{"compound": "Sn₇Ba₁₆CS₃₂", "space_group": "No. 1", "method": "r2SCAN+rVV10", "remark": "or more", "hole mass in the heaviest direction [mₑ]": 50}
{"compound": "HgP", "space_group": "No. 12", "method": "r2SCAN meta-GGA", "hole mass in the heaviest direction [mₑ]": 0.99, "holes' distance to the next band at their edge [eV]": 2.38, "holes' least distance to the next band, among the states near their edge [eV]": 0.38, "distance from the holes' edge to the other spin's [eV]": 0.00}
{"compound": "ordered CuIn₀.₅Al₀.₅SeS", "space_group": "No. 1", "method": "r2SCAN meta-GGA", "hole mass in the heaviest direction [mₑ]": 4.22, "holes' distance to the next band at their edge [eV]": 0.10, "holes' least distance to the next band, among the states near their edge [eV]": 0.04, "distance from the holes' edge to the other spin's [eV]": 0.00}
{"compound": "Sr₁₆Ge₁₆O₄₇S", "space_group": "No. 139", "method": "r2SCAN meta-GGA", "hole mass in the heaviest direction [mₑ]": 2.78, "holes' distance to the next band at their edge [eV]": 0.00, "holes' least distance to the next band, among the states near their edge [eV]": 0.00, "distance from the holes' edge to the other spin's [eV]": 0.00}
{"compound": "BiCo₈O₁₆P₃F₄", "space_group": "No. 1", "method": "r2SCAN+U", "remark": "or more", "hole mass in the heaviest direction [mₑ]": 50}
{"compound": "Ba₃SiO₅", "space_group": "No. 140", "method": "r2SCAN+rVV10", "remark": "or more", "hole mass in the heaviest direction [mₑ]": 50}
{"compound": "Ga₂Ca₂O₅", "space_group": "No. 46", "method": "r2SCAN+rVV10", "remark": "or more", "hole mass in the heaviest direction [mₑ]": 50}
{"compound": "Ba3TiO5", "space_group": "I4/mcm", "method": "r2SCAN meta-GGA", "remark": "or more", "hole mass in the heaviest direction [mₑ]": 50}
{"compound": "Ag₅SiO₄", "space_group": "No. 58", "method": "r2SCAN meta-GGA", "hole mass in the heaviest direction [mₑ]": 2.43, "holes' distance to the next band at their edge [eV]": 0.11, "holes' least distance to the next band, among the states near their edge [eV]": 0.05, "distance from the holes' edge to the other spin's [eV]": 0.00}
{"compound": "ordered Ba₀.₇₅Sr₀.₂₅TiO₃", "space_group": "No. 107", "method": "r2SCAN+rVV10", "remark": "or more", "hole mass in the heaviest direction [mₑ]": 50}
{"compound": "wollastonite-type CaGeO₃", "method": "r2SCAN meta-GGA", "remark": "or more", "hole mass in the heaviest direction [mₑ]": 50}
{"compound": "ordered Ge₀.₅Si₀.₅S₂", "space_group": "No. 23", "method": "a calculation of effective masses (r2SCAN on HSE06's structure, without spin-orbit coupling)", "remark": "or more", "hole mass in the heaviest direction [mₑ]": 50}
{"compound": "ZnDyAsO", "space_group": "No. 129", "method": "r2SCAN meta-GGA", "hole mass in the heaviest direction [mₑ]": 1.81, "holes' distance to the next band at their edge [eV]": 0.66, "holes' least distance to the next band, among the states near their edge [eV]": 0.00, "distance from the holes' edge to the other spin's [eV]": 0.00}
{"compound": "double perovskite NbCoSr₂O₆", "space_group": "No. 225", "method": "r2SCAN+U", "hole mass in the heaviest direction [mₑ]": 3.97, "holes' distance to the next band at their edge [eV]": 0.00, "holes' least distance to the next band, among the states near their edge [eV]": 0.00, "distance from the holes' edge to the other spin's [eV]": 0.00}
{"compound": "ordered Mg₀.₂Zn₀.₈S", "space_group": "No. 156", "method": "r2SCAN meta-GGA", "remark": "or more", "hole mass in the heaviest direction [mₑ]": 50}
{"compound": "Ca₂O₂F₂", "space_group": "No. 12", "method": "r2SCAN+rVV10", "remark": "or more", "hole mass in the heaviest direction [mₑ]": 50}